First-principles data

ruthenium monosilicide (RuSi) (space group Pm-3m), stretched along [111] with all other stress components relaxed to a constant 2 GPa hydrostatic tension, stress and strain in excess of their hydrostatic values by r²SCAN (remark: past the first instability in r2SCAN) → enthalpy change ΔH at a tensile strain of 7.5% 40.0 meV atom⁻¹, enthalpy change ΔH at a tensile strain of 10% 67.3 meV atom⁻¹, enthalpy change ΔH at a tensile strain of 12.5% 98.7 meV atom⁻¹, enthalpy change ΔH at a tensile strain of 15% 132.5 meV atom⁻¹, enthalpy change ΔH at a tensile strain of 17.5% 167.5 meV atom⁻¹, enthalpy change ΔH at a tensile strain of 20% 202.8 meV atom⁻¹
elemental ruthenium (Ru) (space group Fm-3m), uniaxial tension along [100] superimposed on a constant hydrostatic pressure of 8 GPa, other stress components relaxed, stress and strain relative to the hydrostatic state by r²SCAN (remark: past the first instability in r2SCAN) → enthalpy change ΔH at a tensile strain of 10% 138.5 meV atom⁻¹, enthalpy change ΔH at a tensile strain of 12.5% 211.2 meV atom⁻¹, enthalpy change ΔH at a tensile strain of 15% 295.3 meV atom⁻¹, enthalpy change ΔH at a tensile strain of 17.5% 387.8 meV atom⁻¹, enthalpy change ΔH at a tensile strain of 20% 485.8 meV atom⁻¹, enthalpy change ΔH at a tensile strain of 22.5% 586.4 meV atom⁻¹
NiAl (space group Pm-3m), under a constant hydrostatic tension of 2 GPa, in tension along [100], other stresses relaxed, stress and strain counted from the hydrostatic state by r²SCAN → enthalpy change ΔH at a tensile strain of 1% 0.4 meV atom⁻¹, enthalpy change ΔH at a tensile strain of 2.5% 2.2 meV atom⁻¹, enthalpy change ΔH at a tensile strain of 5% 8.1 meV atom⁻¹, enthalpy change ΔH at a tensile strain of 7.5% 16.9 meV atom⁻¹, enthalpy change ΔH at a tensile strain of 10% 27.9 meV atom⁻¹, enthalpy change ΔH at a tensile strain of 12.5% 40.5 meV atom⁻¹
carborundum (SiC) (space group F-43m), uniaxial tension along [100] superimposed on a constant hydrostatic pressure of 8 GPa, other stress components relaxed, stress and strain relative to the hydrostatic state by r²SCAN → enthalpy change ΔH at a tensile strain of 1% 1.1 meV atom⁻¹, enthalpy change ΔH at a tensile strain of 2.5% 7.1 meV atom⁻¹, enthalpy change ΔH at a tensile strain of 5% 28.9 meV atom⁻¹, enthalpy change ΔH at a tensile strain of 7.5% 65.8 meV atom⁻¹, enthalpy change ΔH at a tensile strain of 10% 118.1 meV atom⁻¹, enthalpy change ΔH at a tensile strain of 12.5% 185.6 meV atom⁻¹
PtAl2 (space group Fm-3m), fluorite-type structure, under a constant hydrostatic pressure of 4 GPa, in tension along [100], other stresses relaxed, stress and strain counted from the hydrostatic state by r²SCAN (remark: past the first instability in r2SCAN) → enthalpy change ΔH at a tensile strain of 25% 243.1 meV atom⁻¹, enthalpy change ΔH at a tensile strain of 27.5% 294.0 meV atom⁻¹, enthalpy change ΔH at a tensile strain of 30% 349.8 meV atom⁻¹, enthalpy change ΔH at a tensile strain of 32.5% 410.8 meV atom⁻¹, enthalpy change ΔH at a tensile strain of 35% 477.0 meV atom⁻¹, enthalpy change ΔH at a tensile strain of 37.5% 547.7 meV atom⁻¹
tantalum trialuminide (TaAl<sub>3</sub>) (space group I4/mmm), D0_22, constant P = 4 GPa, tension ∥ [100], other stress components relaxed, stress and strain relative to the hydrostatically compressed cell by r²SCAN → enthalpy change ΔH at a tensile strain of 1% 1.1 meV atom⁻¹, enthalpy change ΔH at a tensile strain of 2.5% 7.0 meV atom⁻¹, enthalpy change ΔH at a tensile strain of 5% 27.5 meV atom⁻¹, enthalpy change ΔH at a tensile strain of 7.5% 60.3 meV atom⁻¹, enthalpy change ΔH at a tensile strain of 10% 103.4 meV atom⁻¹, enthalpy change ΔH at a tensile strain of 12.5% 154.4 meV atom⁻¹